First-principles data

[transition-state theory on optB88-vdW//r²SCAN+rVV10] SiOCH, modeled as methylated amorphous SiO2 with 2.8 Si-CH3 and 1.4 OH per nm², reaction O-H* + HfCp2Cl2 → O-Hf(C5H5)2Cl* + HCl (HfCp2Cl2 = dichlorobis(cyclopentadienyl)hafnium), cell footprint 1.45 nm², gas pressure set to 10 Pa (remark: not checked against measurements; one patch of a glass that a learned potential made; the slab may have a lower form): E_a,des of the gaseous product at 250 °C (Arrhenius) = 0.42 eV, 250 °C desorption rate constant of the gaseous product, as log10(k/s⁻¹) = 11.2